First-principles data

r2SCAN gives Al at the Σ5 (210)[001] symmetric tilt grain boundary in fcc Rh (substituting for Rh 1.1 Å from the boundary plane, one solute atom per 0.81 nm²) (remark: this method missed its lab check) an impurity segregation energy with respect to the substitutional position in bulk Rh (negative = attractive) of -0.27 eV.